| formula | symmetry | functional | result |
|---|---|---|---|
| CaCrP2O7 | P-1, no. 2 | r²SCAN+U | average Ca Bader charge 1.68 e; average Cr Bader charge 1.53 e; average P Bader charge 3.89 e; average O Bader charge -1.57 e |
| Fe2V3Sb(PO4)6 | P1, no. 1 | r²SCAN+U | average Fe Bader charge 1.57 e; average V Bader charge 2.08 e; average Sb Bader charge 3.25 e; average P Bader charge 3.90 e; average O Bader charge -1.50 e |
| Ca4Rh7P6 | Im-3m, no. 229 | r2SCAN | average Ca Bader charge 1.37 e; average Rh Bader charge -0.32 e; average P Bader charge -0.54 e |
| Rb2TiSeS2 | Cmcm, no. 63 | r²SCAN+rVV10 | average Rb Bader charge 0.82 e; average Ti Bader charge 1.80 e; average Se Bader charge -1.13 e; average S Bader charge -1.15 e |
| CaAg2Ga4 | C2/m, no. 12 | r2SCAN | average Ca Bader charge 1.37 e; average Ag Bader charge -0.33 e; average Ga Bader charge -0.18 e |
| MgZn10Ga2 | Fmmm, no. 69 | r2SCAN | average Mg Bader charge 1.60 e; average Zn Bader charge -0.11 e; average Ga Bader charge -0.25 e |
| Y3AgN | Imma, no. 74 | r2SCAN | average Y Bader charge 1.55 e; average Ag Bader charge -2.58 e; average N Bader charge -2.07 e |
| La3Au8In3 | Immm | r2SCAN | average La Bader charge 1.70 e; average Au Bader charge -0.76 e; average In Bader charge 0.33 e |
| C10H12AgN5O3 | C2/c, no. 15 | r²SCAN+rVV10 | average Ag Bader charge 0.59 e; average C Bader charge 0.31 e; average O Bader charge -0.59 e; average N Bader charge -0.88 e; average H Bader charge 0.21 e |
| Rb3U2NpSe6 | C2/m, no. 12 | r²SCAN+rVV10 | average Rb Bader charge 0.79 e; average U Bader charge 1.84 e; average Np Bader charge 1.78 e; average Se Bader charge -1.30 e |
| C4H6I2S3 | P21/c | r²SCAN+rVV10 | average C Bader charge -0.22 e; average H Bader charge 0.07 e; average S Bader charge 0.23 e; average I Bader charge -0.12 e |
| TiNb3In2C2 | P3m1, no. 156 | r2SCAN | average Ti Bader charge 1.49 e; average Nb Bader charge 1.19 e; average In Bader charge -0.60 e; average C Bader charge -1.94 e |
| HoPtGe | Pnma, no. 62 | r2SCAN | average Ho Bader charge 1.69 e; average Pt Bader charge -1.50 e; average Ge Bader charge -0.19 e |
| KCuTiSeS2 | P21/m | r2SCAN | average K Bader charge 0.83 e; average Cu Bader charge 0.38 e; average Ti Bader charge 1.83 e; average Se Bader charge -0.84 e; average S Bader charge -1.10 e |
| AuSn3 | I4/mmm, no. 139 | r2SCAN | average Au Bader charge -0.88 e; average Sn Bader charge 0.29 e |
| TiTa2S4 | C2/m | r2SCAN | average Ti Bader charge 1.57 e; average Ta Bader charge 1.53 e; average S Bader charge -1.16 e |